Computed values

According to DFT (r2SCAN), tetragonal ZnLuCa [#107] (constrained to the CaLaZn lattice) has an electrical resistivity at 300 K of 32.2 μΩ cm. At the DFT-PBEsol level, rhombohedral ZnCuSrBa [#160] (constrained to the BaSrPtZn lattice) shows an electrical resistivity at 300 K of 30.5 μΩ cm.